triclinic PbTi8Ge15O48 (P1) / HSE06 / calculated band gap with spin-orbit coupling 4.38 eV / density 4.34 g/cm³ / energy above competing phases 46 meV/atom
Cs3TiS3 (Cmce), (100) surface / r²SCAN / ionization potential 1.29 eV
monoclinic GaAl2P3 (Cc), H interstitial / r²SCAN / binding energy of one added H atom -1.96 eV / volume that one added H atom takes up 10.2 Å³ / change of the cell's net moment with one H atom added 1 μB
trigonal Zr9Ga2C6 (P-31m) / r²SCAN / mean energy of a set of vacancies 3.02 eV
orthorhombic AlTaMoO6 (Cmmm) / r2SCAN+rVV10 / bulk modulus 258 GPa
tetragonal Nb3S5 (P42/n) / r²SCAN / volume 18.9 Å³/atom
tetragonal Zr2O3Se (P4/nmm) / r2SCAN+rVV10 / formation energy -3.21 eV/atom
LaAcO2(O2) (C2/m) / r2SCAN+rVV10 / density 7.34 g/cm³ / energy above competing phases 7 meV/atom / cohesive energy 6.38 eV/atom
PbCd14Te16 (P-42m) / r2SCAN+rVV10 / density 5.85 g/cm³ / energy above competing phases 38 meV/atom / cohesive energy 2.45 eV/atom
rhombohedral CsYS2 (R-3m) / the study of doping limits (r2SCAN+rVV10, against HSE06's band edges) / p-type doping limit above the valence-band top -0.22 eV / n-type doping limit below the conduction-band bottom -0.99 eV
Ni2IrPt2 (R-3m), (0001) surface / r²SCAN / surface energy 1.09 J/m2
trigonal Ca4Bi9CdSbO30 (P312) / r2SCAN+rVV10 / bulk modulus 100 GPa
La2BeO4 (Pnma) / HSE06 / formation energy -3.22 eV/atom
BaZnO2 (P3121) / r²SCAN / formation energy -2.26 eV/atom
orthorhombic Hf8Ge8Sb8H (Pmm2), NM calculation / r2SCAN+rVV10 / volume 19.8 Å³/atom
Mg7Nb18O36 (P-3m1) / r²SCAN / calculated band gap 0.00 eV
tetragonal KAl5Sb4Te2 (I-4m2) / r2SCAN+rVV10 / magnetic moment 0.00 μB/atom
rhombohedral Zn12TiS13 (R3) / HSE06 / density 3.94 g/cm³ / energy above competing phases 38 meV/atom
TiPd2 (I4/mmm), (112) surface / r²SCAN / work function 4.08 eV
monoclinic Rh7CuGe8 (Pm) / r²SCAN / density 9.34 g/cm³ / energy above competing phases 7 meV/atom / cohesive energy 5.05 eV/atom / states at Fermi level 0.28 per eV per atom
(10-1) triclinic Ga6Te5Se surface (P-1) / r2SCAN+rVV10 / surface energy 0.12 J/m2
monoclinic Tl3HgCdTa3O14 (C2/c) / PBEsol / bulk modulus 150 GPa
(001) monoclinic NiIrAs2Se2 surface (P21), slab: large / RPBE / adsorption energy of H by RPBE -0.15 eV / adsorption energy of S by RPBE 0.27 eV / adsorption energy of H less that of S by RPBE -0.43 eV
triclinic Zn7TlInGe7As16 (P1) / HSE06 / formation energy -0.20 eV/atom
triclinic Cs2Mg2CoSb3O12 (P-1) / r²SCAN / magnetic moment 0.00 μB/atom
(10-14) rhombohedral Ni15O16 surface (R-3m) / RPBE / adsorption energy of H by RPBE -0.68 eV
(121) tetragonal BeIn2S4 surface (I-4) / r²SCAN (remark: may be polar) / surface energy 0.62 J/m2
cubic Cu3ZnScTe4 (P-43m) / HSE06 / calculated least direct gap 2.13 eV
Ca15Mg6Sb4As2S12 (C2/m), (102) surface / r2SCAN+rVV10 (remark: may be polar) / surface energy 0.69 J/m2
triclinic CuMgF6 (P-1) / r2SCAN+rVV10 / magnetic moment 0.00 μB/atom
NaZr8TaC8Sb2 (R-3m) / r²SCAN / volume 15.0 Å³/atom
(11-26) rhombohedral MgCu3 surface (R3m) / r²SCAN / surface energy 1.43 J/m2